Simulation summary

crystal & space group & theory & result \\
\hline
ScGa(BO3)2 & R-3 & r2SCAN shifted to the HSE06 gap & long-wavelength index of refraction 1.81; high-frequency dielectric constant ε$_{∞}$ 3.27; refractive index at 589 nm 1.83; Δn(λ → ∞) 0.059; birefringence value (Δn) at λ = 589 nm 0.061; Abbe value 59 \\
Hf$_{3}$Co$_{2}$In$_{3}$ & P$\bar{6}$2m & r2SCAN meta-GGA & Hf–Co nearest-neighbor distance 2.71 Å; Co–In nearest-neighbor distance 2.85 Å \\
Yb$_{2}$FeAl$_{3}$ & R$\bar{3}$m & r2SCAN meta-GGA & Yb 5d PDOS at E$_{F}$ (states/eV/Yb atom) 0.39; Yb 4f PDOS at E$_{F}$ (states/eV/Yb atom) 0.97; Fe 3d PDOS at E$_{F}$ (states/eV/Fe atom) 0.87; Al 3p PDOS at E$_{F}$ (states/eV/Al atom) 0.26 \\
YNi$_{2}$AsN & Cmcm & r2SCAN meta-GGA & unscreened Drude plasma energy 3.57 eV; smallest principal Drude plasma energy ħω_p 3.17 eV; lowest plasmon energy 17.86 eV; −ε$_{1}$/ε$_{2}$ at 633 nm 0.10; solar-weighted absorptance of an optically thick sample 50 %; daylight transmittance of a 10 nm film 40 % \\
Mg$_{8}$RhGe$_{2}$ & C2/m & r2SCAN meta-GGA & Rh 4d PDOS at E$_{F}$ (states/eV/Rh atom) 0.23; Ge 4s PDOS at E$_{F}$ (states/eV/Ge atom) 0.018; Ge 4p PDOS at E$_{F}$ (states/eV/Ge atom) 0.35 \\
Ta$_{2}$Nb$_{5}$Fe & Pbam & r2SCAN meta-GGA & Ta-projected spin moment magnitude from a calculation with spin-orbit coupling 0.17 Bohr magnetons; Fe-projected spin moment magnitude from a calculation with spin-orbit coupling 2.02 Bohr magnetons \\
K2SBr6 & Fm-3m & r2SCAN+rVV10 & V/N 29.4 A^3/atom \\
Ca5(PO4)3Cl & P63/m & r2SCAN meta-GGA & bulk/shear modulus ratio 1.81; longitudinal acoustic velocity 6.56 km s⁻¹; transverse acoustic velocity 3.70 km s⁻¹; mean sound velocity v$_{m}$ 4.12 km s⁻¹; Debye temperature 522 K; theoretical minimum κ$_{L}$ 1.4 W m-1 K-1 \\
Ag$_{3}$SbS$_{4}$ & I$\bar{4}$2m & GW (G₀W₀@r2SCAN) & spectral weight of the quasiparticle peak at the VBM 0.72; QP renormalization factor Z$_{CBM}$ 0.75 \\
Cu$_{2}$MnSnTe$_{4}$ & I$\bar{4}$2m & HSE06 hybrid DFT & computed energy gap 0.81 eV \\
Na$_{3}$Fe$_{2}$(PO$_{4}$)$_{3}$ & C2/c & r2SCAN+U shifted to the HSE06 gap & direct absorption onset at α = 1 μm⁻¹ 4.05 eV; computed E$_{onset}$ − E$_{g}$ 0.13 eV; direct absorption onset at α = 10 μm⁻¹ 4.20 eV; direct contribution to the absorption coefficient at 589 nm 0.00 per μm; ideal solar cell efficiency for a 0.5 μm thick absorber with direct absorption only 0.0 % \\
Rb$_{2}$MgHgF$_{6}$ & Fm$\bar{3}$m & r2SCAN meta-GGA & Mg–F nearest-neighbor distance 1.99 Å; Hg–F nearest-neighbor distance 2.29 Å; Rb–F nearest-neighbor distance 3.03 Å \\
L12 Pt3Sn & Pm-3m & r2SCAN meta-GGA & elastic stiffness C11 287 GPa; elastic stiffness C12 189 GPa; elastic stiffness C44 76.9 GPa \\
Sr4Pd2Ag5 & P2/m & r2SCAN meta-GGA & palladium electric field gradient (V$_{zz}$) 11.0 ×10²¹ V/m²; palladium electric field gradient (EFG) asymmetry parameter 0.17; magnitude of e²qQ/h at the Pd site 176 MHz; highest Pd NQR frequency 52.5 MHz \\
ZnGe(SO$_{4}$)$_{3}$ & R3c & r2SCAN meta-GGA & elastic stiffness C11 103 GPa; elastic stiffness C12 28.6 GPa; elastic stiffness C13 77.0 GPa; elastic stiffness C33 187 GPa; elastic stiffness C44 57.0 GPa; elastic stiffness C14 -14.4 GPa \\
EuPSe$_{3}$ & P2$_{1}$/c & r2SCAN+rVV10 & elastic stiffness C44 27.8 GPa; elastic stiffness C55 24.0 GPa; elastic stiffness C66 19.2 GPa; elastic stiffness C15 -2.9 GPa; elastic stiffness C25 0.8 GPa; elastic stiffness C35 1.5 GPa \\
Li2ZnSiSe4 & Pc & HSE06 hybrid DFT & computed minimum direct energy gap 3.78 eV; computed E$_{g}$^SOC 3.66 eV \\
K4GaBr7 & C2 & r2SCAN+rVV10 & valence-band separation E$_{v1}$ − E$_{v2}$ 0.12 eV \\
Tl$_{2}$SrCrCl$_{6}$ & P$\bar{1}$ & r2SCAN+U+rVV10 & energy above the convex hull 52 meV atom⁻¹; mass density 4.50 g/cc; E$_{form}$ (SOC) -1.655 eV/atom \\
NdZnPO & R$\bar{3}$m & r2SCAN meta-GGA & G-modulus 57.3 GPa; Young's modulus (Y) 145 GPa; Poisson's ratio (μ) 0.27; mass density 5.99 g/cc; bulk modulus 104 GPa; universal anisotropy 0.08 \\
InZrF$_{5}$ & P2$_{1}$/c & r2SCAN meta-GGA & magnitude of e²qQ/h at the Zr site 26.9 MHz; highest Zr NQR frequency 7.77 MHz \\
FrMnP & P4/nmm & r2SCAN+rVV10 & average Bader charge of Fr 0.66 e; average Bader charge of Mn 0.87 e; average Bader charge of P -1.53 e \\
ZrIrAl$_{5}$ & P4/mmm & r2SCAN meta-GGA & ⟨V$_{Bader}$⟩(Zr) 16.2 Å3; ⟨V$_{Bader}$⟩(Ir) 39.8 Å3; ⟨V$_{Bader}$⟩(Al) 12.6 Å3 \\
KSb$_{3}$O$_{4}$Br$_{2}$ & Amm2 & HSE06 hybrid DFT & computed energy gap 2.68 eV \\
Ba$_{6}$PtAu$_{2}$S & R3 & r2SCAN meta-GGA & Ba 5d PDOS at E$_{F}$ (states/eV/Ba atom) 0.55; Pt 5d PDOS at E$_{F}$ (states/eV/Pt atom) 0.044; Au 5d PDOS at E$_{F}$ (states/eV/Au atom) 0.017; S 3p PDOS at E$_{F}$ (states/eV/S atom) 0.074 \\
BaCaSn & P6$_{3}$mc & r2SCAN shifted to the HSE06 gap & n$_{⊥c}$ (λ = 589 nm) 3.38; refractive index for 589 nm light polarised parallel to the c-axis 4.35 \\
Y$_{5}$MgRu$_{4}$ & P4/mmm & r2SCAN meta-GGA & L* 74; CIE a* 4; b* (CIELAB color) 6; C* 7 \\
PbCuSF & P4/nmm & r2SCAN shifted to the HSE06 gap & long-wavelength index of refraction 2.79; high-frequency dielectric constant ε$_{∞}$ 7.76; refractive index at 589 nm 3.20; Δn(λ → ∞) 0.296; birefringence value (Δn) at λ = 589 nm 0.583; direct absorption onset at α = 1 μm⁻¹ 2.30 eV \\
Mn$_{2}$RuGe & F$\bar{4}$3m & r2SCAN meta-GGA & L* 77; CIE a* 1; b* (CIELAB color) 2; C* 2 \\
Cs$_{4}$H$_{2}$ClF & Imma & r2SCAN+rVV10 & b-axis hole effective mass 6.2 m_e; effective mass of holes in the c direction 29 m_e; hole eff. mass (a direction) 33 m_e \\
LaPtSnSi & P21/m & r2SCAN meta-GGA & interband contribution to ε$_{2}$ at 0.5 eV 35; interband contribution to ε$_{2}$ at 0.75 eV 20; interband contribution to ε$_{2}$ at 1 eV 19; interband contribution to ε$_{2}$ at 1.25 eV 19; interband contribution to ε$_{2}$ at 1.5 eV 17; interband contribution to ε$_{2}$ at 2 eV 17 \\
Mg$_{5}$ZnAl$_{2}$ & Cmcm & r2SCAN meta-GGA & average Bader charge of Mg 0.91 e; average Bader charge of Zn -1.74 e; average Bader charge of Al -1.42 e \\